Computed values

Task: estimate the r²SCAN result for an In atom (bonded to 5 O; 2.54 Å from the defect) at interstitial H (charge +1; as a hydroxyl; nearest metals In at 2.5 Å, Zn at 2.6 Å, Zn at 2.8 Å, Ga at 2.9 Å and Zn at 3.2 Å) in underdense amorphous InGaZnO$_4$ of density 5.53 g/cm³ (remark: not checked against measurements; a learned potential made the glass; without the cell's charged background, about 0.2 eV higher per unit of positive charge; with the core hole its sign may differ).
Answer: initial-state In 1s binding energy relative to the average for indium in the defect-free film 0.45 eV and In 1s binding energy shift without final-state effects, relative to the same atom in the absence of the defect 0.25 eV